Simulation summary

Cu vacancy on Al/Cu-terminated D513 Cu2Al3(11-20), unreconstructed by r²SCAN (remark: this method missed its lab check on pure metals' adatoms; this ideal face wouldn't be stable in equilibrium) => migration energy along [001] 1.28 eV, Arrhenius activation energy for diffusion (formation + migration) in direction [001], stoichiometric material at 300 °C 1.76 eV, migration energy E_m for motion across [001] 1.30 eV, activation energy for diffusion perpendicular to [001] (formation + migration), stoichiometric crystal at 300 °C 1.78 eV
diffusion of the Al self-interstitial along the Σ5 (310)[001] symmetric tilt grain boundary in L12 Al3Sc by RPBE (remark: not checked against measurements) => migration energy along [001] 0.02 eV
surface V_Si on NiSi(101) (MnP prototype, Si termination), surface atoms repositioned to the most stable arrangement identified in the cell of the ideal termination by r²SCAN (remark: this method missed its lab check on pure metals' adatoms; a lower path may exist; this form of the face wouldn't be stable in equilibrium) => migration energy E_m for motion across [010] 1.70 eV, activation energy for diffusion perpendicular to [010] (formation + migration), stoichiometric crystal at 300 °C 2.35 eV
bcc Mo, Mo-vacancy-assisted migration of Mo-site vanadium, path: the lowest for long-range travel by RPBE => migration energy barrier 1.31 eV
cubic HfN in Fm-3m, W diffusing interstitially by r²SCAN (remark: not checked against measurements) => 3D migration barrier 1.83 eV, transition-state solution energy of W, highest saddle, vs. elemental bulk W 13.38 eV
cubic CoSi2 in Fm-3m, Mo diffusing interstitially by optB86b-vdW on r2SCAN geometries (remark: not checked against measurements) => 3D migration barrier 2.78 eV, transition-state solution energy of Mo, highest saddle, vs. elemental bulk Mo 3.11 eV
tetragonal Al3Ti in I4/mmm, native Al interstitial (Al(i)), Strukturbericht D0_22 by RPBE (remark: the same calculation in r2SCAN missed its lab check on diffusion in compounds) => E_m in the basal plane 0.99 eV, Q⊥c (formation plus migration), stoichiometric crystal at 300 °C 3.12 eV, E_m along c 1.45 eV, defect formation energy plus migration barrier along the c axis, stoichiometric crystal at 300 °C 3.58 eV
diffusion of the Si self-interstitial in bulk C54 TiSi2 by RPBE (remark: the same calculation in r2SCAN missed its lab check) => activation energy for migration 0.08 eV
zincblende SiGe, Zn diffusing interstitially, an ordered alloy, path: the lowest for long-range travel, charge 0 by r²SCAN (remark: not checked against measurements) => migration energy barrier 1.03 eV, migration volume ΔV_m = ∂E_m/∂P 2.4 Å³, strain derivative of the migration barrier for biaxial strain in the (001) plane (tensile positive) -17 meV/%, (∂E_m/∂ε)_min over orientations, uniaxial stress along [110], tension positive -58 meV/%, max. dE_m/dε over orientations (uniaxial stress ∥ [110], tensile ε > 0) 42 meV/%
diffusion of the pair of substitutional Si and a vacancy on Ti sites in bulk rock-salt TiN by RPBE (remark: not checked against measurements) => activation energy for migration 3.32 eV
cubic Cu in Fm-3m, vacancy-mediated migration of Al, occupying the Cu lattice site, associated with a missing Cu atom by RPBE on r2SCAN geometries (remark: not checked against measurements) => 3D migration barrier 0.65 eV, E_saddle,max (solute hops) − E_min (solute–vacancy pair) 0.57 eV, solute–vacancy binding energy (positive = attractive) 0.04 eV
trigonal Ta2C in P-3m1, vacancy-mediated migration of Mo, occupying the Ta lattice site, associated with a missing Ta atom by RPBE on r2SCAN geometries (remark: not checked against measurements; activation energies built on it missed their lab check) => activation energy for migration within the (001) plane 3.13 eV, upper-bound activation energy for migration in three dimensions 5.64 eV, E_saddle,max (solute hops) − E_min (solute–vacancy pair) 3.13 eV
tetragonal Mo2N in I41/amd, vacancy-mediated migration of Al, occupying the Mo lattice site, associated with a missing Mo atom by PBEsol on r2SCAN geometries (remark: not checked against measurements; the host's order may not be its lowest; the perfect host can distort, which makes this less sure; activation energies built on it missed their lab check) => migration energy along [010] 2.78 eV, upper-bound activation energy for migration in three dimensions 2.78 eV, E_saddle,max (solute hops) − E_min (solute–vacancy pair) 0.69 eV
MoSi2 in I4/mmm, Sn migration by the vacancy mechanism, on Si's site, paired with a vacancy of Si by r²SCAN (remark: not checked against measurements; activation energies built on it missed their lab check) => activation energy for migration within the (001) plane 0.84 eV, upper-bound activation energy for migration in three dimensions 1.82 eV, E_saddle,max (solute hops) − E_min (solute–vacancy pair) 0.53 eV
diamond cubic Si in Fd-3m, V migration by the interstitial mechanism, path: the lowest for long-range travel, charge +2 by r²SCAN => migration energy barrier 1.59 eV
bixbyite In2O3 in Ia-3, Cl migration by the interstitial mechanism, path: the lowest for long-range travel, charge +1 by PBEsol (remark: not checked against measurements) => migration energy barrier 1.13 eV